pristine TiN(100), reaction [C5H4N]* + MoCl5 → Cl* + [C5H4N]MoCl4* at a full inhibitor layer of pyridine (bound by pyridine → C5H4N* + ½ H2; 4.5 per nm²), in-plane cell area 1.78 nm²
functional: optB88-vdW//r2SCAN+rVV10
remark: not checked against measurements; a structure isn't fully relaxed; from a constrained structure, not a true saddle; its electronic state is in doubt; the adsorbed precursor is ionized, so this holds only at about one per cell
reaction barrier from the adsorbed state: 3.89 eV

bare Pt(111), reaction Mo(cht)(CO)3 → C10H7MoO3* + H* (by C-H scission; Mo(cht)(CO)3 = tricarbonyl(cycloheptatriene)molybdenum), 1.07 nm² cell
functional: RPBE//r2SCAN+rVV10
remark: r2SCAN+rVV10 missed its lab check on barriers; a lower, reacted state exists; crowded by its periodic images; its electronic state is in doubt; the adsorbed molecule has a nearly broken bond
reaction barrier from the adsorbed state: 1.24 eV

(100)-(2×1) Si0.5Ge0.5 with one F on each dimer atom, etch step F2(g) → F (on a further Ge) + F (on its neighbour Ge and a further Ge), with the surface's Ge-Ge parted (the first reaction of F2 near the Si-Ge back bond of (*Ge)(*Si)SiF2; once the site has reacted with 1 F2), Si site with initial bonds d(Si–F) = 1.59 and 1.59 Å, d(Si–Si) = 2.34 Å, d(Si–Ge) = 2.38 Å, A_cell = 1.22 nm²
functional: r2SCAN+rVV10
remark: this method missed its lab check on barriers; another bond may react more easily; one random arrangement of the alloy; the saddle may be that of another motion
energy barrier from the adsorbed state: 0.05 eV
transition state energy with respect to the separated reactants: -0.18 eV
Ea,rev: 4.55 eV
effective barrier, defined as the largest rise from any state to a later state: 0.05 eV

α-cristobalite SiO2(101) with 4.9 F per nm², etch step (*O)SiF3 + H(g) → *OH + SiF3(g) (H• breaking the last Si-O back bond, from the O side; once the site has reacted with 2 HF), 1.63 nm² cell
functional: HSE06-D3(BJ)//r2SCAN+rVV10 with a ωB97M-V cluster correction
remark: r2SCAN+rVV10 missed its lab check on barriers; a lower path may exist; semilocal DFT tends to lower or remove radicals' barriers
activation energy Ea with respect to the adsorbed reactant state: 1.78 eV
TS energy relative to isolated reactants: 1.79 eV
reverse barrier from the adsorbed products: 1.21 eV
max(E_later − E_earlier) over all pairs of states on the reaction pathway, desorption included: 1.79 eV

OSG network (SiCOH) of composition Si22C22O33H66 with as many CH3 groups as silicon atoms, reaction Si-CH3 + H2O → Si-OH + CH4 of one molecule with one Si-CH3 bond, at the bond with the lowest-energy activated complex found
functional: r2SCAN+rVV10
remark: barely checked against measurements; the glass is a bond-switching model; probably about 0.2 eV too low, to judge by coupled cluster on molecules
activation energy relative to the molecule's lowest-energy state next to the bond: 1.92 eV

mono-Br-terminated Si(100)-(2×1) (one Br bonded to each dimer atom), etch step (*Si)SiBr3 + *Si-Br → *Si-*Si + SiBr4(g), where the two that stay were already bonded before the step (SiBr4 leaving, with a neighbour's Br; once the site has reacted with 2 HBr), 1.18 nm² slab cell
functional: rev-vdW-DF2//r2SCAN+rVV10
remark: r2SCAN+rVV10 missed its lab check on barriers; includes the strain of a crowded layer; its electronic state is in doubt
activation energy: 0.49 eV
reverse barrier from the adsorbed products: 0.63 eV
largest cumulative energy rise from any state to a later one on the reaction and desorption pathway: 0.55 eV

beta-Si3N4 (0001) surface, 6.0 NH2/nm² + 6.0 NH/nm², reaction N-Hf(NEtMe)3* + NH3 → N-Hf(NH2)(NEtMe)2* + HNEtMe (co-reactant's ligand exchange; following N-H* + Hf(NEtMe)4 → N-Hf(NEtMe)3* + HNEtMe; the grafted Hf is bonded to one NH and one NH2 of the surface), in-plane supercell area 1.50 nm²
functional: ωB97M-V//r2SCAN+rVV10
remark: r2SCAN+rVV10 missed its lab check on barriers
energy barrier measured from the adsorbed state: 1.03 eV
ETS relative to separated reactants: 0.41 eV
reverse barrier from the adsorbed products: 0.43 eV

clean Si(001)-(2×1) with one P atom in the nearest equivalent top-layer site not bonded to the reaction site, reaction GeH4(g) → GeH3* + H* (dissociative adsorption) at the two atoms of one dimer (bare Si and bare Si), in-plane supercell area 2.36 nm²
functional: r2SCAN+rVV10
remark: this method missed its lab check on barriers
energy barrier measured from the adsorbed state: 0.32 eV
ETS relative to separated reactants: -0.08 eV
reverse reaction barrier: 2.37 eV

hydroxylated alpha-Al2O3 (0001) surface with 15.3 bridging OH groups per square nanometre, reaction O-H* + O-Si(OEt)3* → (O)2Si(OEt)2* + EtOH (later ligand exchange; following O-H* + Si(OEt)4 → O-Si(OEt)3* + EtOH; the grafted Si is bonded to one O of the surface), in-plane supercell area 1.37 nm²
functional: rev-vdW-DF2//r2SCAN+rVV10
remark: r2SCAN+rVV10 missed its lab check on barriers
activation energy: 1.11 eV
reverse barrier from the adsorbed products: 0.78 eV

clean Ge(100)-p(2×2) with buckled dimers, reaction Ge2H6 → GeH3* + GeH3*, in-plane cell area 1.28 nm²
functional: rev-vdW-DF2//r2SCAN+rVV10
remark: r2SCAN+rVV10 missed its lab check on barriers; a lower path may exist
reaction barrier from the adsorbed state: 0.87 eV
ETS relative to the separated reactants: 0.38 eV

amorphous TiO2 with 4.1 OH per nm², reaction O-H* + Ru(EtCp)(NC4H4) → O-Ru(NC4H4)* + EtCpH (Ru(EtCp)(NC4H4) = (ethylcyclopentadienyl)(pyrrolyl)ruthenium), 1.46 nm² cell
functional: r2SCAN+rVV10
remark: this method missed its lab check on barriers; one patch of a glass that a learned potential made; the saddle may be that of another motion
reaction barrier from the adsorbed state: 1.93 eV
ETS relative to the separated reactants: 0.17 eV

clean Ru(0001) surface, reaction Si(nPr)(OMe)3 → Si(nPr)(OMe)2* + OMe* (Si(nPr)(OMe)3 = trimethoxy(propyl)silane), in-plane cell area 1.01 nm²
functional: optB88-vdW//r2SCAN+rVV10
remark: r2SCAN+rVV10 missed its lab check on barriers
reaction barrier from the adsorbed state: 0.22 eV
ETS relative to the separated reactants: -1.35 eV

a-WO3 with 4.1 OH/nm² (W native oxide model), reaction O-H* + MoO2(acac)2 → O-MoO(OH)(acac)2* (MoO2(acac)2 = bis(acetylacetonato)dioxomolybdenum), in-plane cell area 1.46 nm²
functional: ωB97M-V//r2SCAN+rVV10
remark: r2SCAN+rVV10 missed its lab check on barriers; a lower path may exist; one patch of a glass that a learned potential made
reaction barrier from the adsorbed state: 0.79 eV
ETS relative to the separated reactants: -0.61 eV

AlN(0001) with 3/4 ML NH2 and 1/4 ML NH3 on the top-layer Al atoms, reaction N-H* + MoCl5 → N-MoCl4* + HCl, in-plane cell area 1.00 nm²
functional: HSE06-D3(BJ)//r2SCAN+rVV10
remark: r2SCAN+rVV10 missed its lab check on barriers; a lower path may exist; a proton moves first, over the path's highest saddle; includes a surface proton's move; other bonds change too; the polar slab has an unscreened field
reaction barrier from the adsorbed state: 0.86 eV

clean Cu(111) surface, reaction Zr(NMe2)4 → Zr(NMe2)3* + NMe2* (Zr(NMe2)4 = tetrakis(dimethylamido)zirconium), in-plane cell area 0.88 nm²
functional: rev-vdW-DF2//r2SCAN+rVV10
remark: r2SCAN+rVV10 missed its lab check on barriers; crowded by its periodic images
reaction barrier from the adsorbed state: 0.57 eV
ETS relative to the separated reactants: -0.86 eV

organosilica glass (SiCOH) with Si:CH3 = 3:2 (model composition Si27C18O45H54), reaction Si-O + HBr → Si-Br + H-O of one molecule with one Si-O bond, at the bond with the lowest-energy activated complex found
functional: PBE0-D3(BJ) on r2SCAN+rVV10 geometries
remark: barely checked against measurements; the glass is a bond-switching model; probably about 0.2 eV too low, to judge by coupled cluster on molecules
activation energy relative to the molecule's lowest-energy state next to the bond: 0.84 eV

amorphous HfO2 with 6.7 OH per 100 Å² of surface, reaction O-H* + SiMe2(nBu)(NMe2) → O-SiMe2(nBu)* + HNMe2 (SiMe2(nBu)(NMe2) = butyl(dimethylamino)dimethylsilane), in-plane cell area 1.19 nm²
functional: ωB97M-V//r2SCAN+rVV10
remark: r2SCAN+rVV10 missed its lab check on barriers; crowded by its periodic images; one patch of a glass that a learned potential made
reaction barrier from the adsorbed state: 1.26 eV

clean W(110) surface, reaction Si(nBu)(OH)3 → C4H11O3Si* + H* (by O-H scission; Si(nBu)(OH)3 = butyltrihydroxysilane), in-plane cell area 1.13 nm²
functional: rev-vdW-DF2//r2SCAN+rVV10
remark: r2SCAN+rVV10 missed its lab check on barriers; the adsorbed molecule has a nearly broken bond
reaction barrier from the adsorbed state: 0.61 eV

hydroxylated bixbyite In2O3(111) surface with a bridging OH density of 3.4 nm⁻², reaction O-H* + Ti(OiPr)4 → O-Ti(OiPr)3* + iPrOH (first ligand exchange), in-plane supercell area 1.78 nm²
functional: r2SCAN+rVV10
remark: this method missed its lab check on barriers
energy barrier measured from the adsorbed state: 0.42 eV
ETS relative to separated reactants: -1.95 eV
reverse barrier from the adsorbed products: 0.98 eV
max(Ej − Ei) over all states i and later states j of the reaction path, including the desorbed state: 1.50 eV

clean GaAs(001)-(2×4)β2, reaction SiH4(g) → SiH3* + H* (dissociative adsorption) at the two atoms of one dimer (bare As and bare As), for a top dimer in a 2.55 nm² periodic cell
functional: ωB97M-V//r2SCAN+rVV10
remark: r2SCAN+rVV10 missed its lab check on barriers; a lower path may exist
energy barrier measured from the adsorbed state: 2.54 eV
ETS relative to separated reactants: 2.13 eV
reverse reaction barrier: 1.66 eV
energetic span of the reaction path (largest rise from any state to a later one): 2.54 eV